| compound | case | functional | remark | smallest pseudocubic lattice constant [Å] | intermediate pseudocubic lattice parameter [Å] | largest of the three pseudocubic cell lengths [Å] |
|---|---|---|---|---|---|---|
| Sr-doped, O-deficient tetragonal HfO$_{2}$ (P42/nmc) with Sr on 6.25% of cation sites and compensating vacancies on 3.12% of O sites | on a (111) polar-phase template at -2% epitaxial strain, in its own energetically favored orientation, one Hf$_{30}$Sr$_{2}$O$_{62}$ quasirandom configuration | r2SCAN+rVV10 | not checked against measurements; the tetragonal cell is distorted, and is tetragonal only on average | 5.078 | 5.085 | 5.167 |